Calculated properties

Task: estimate the DFT (r2SCAN) result for AlMoYC [P2₁/m].
Answer: formation enthalpy -0.37 eV per atom

Task: estimate the DFT (r2SCAN) result for ScAlSiO5 [P-1].
Answer: formation enthalpy -3.34 eV per atom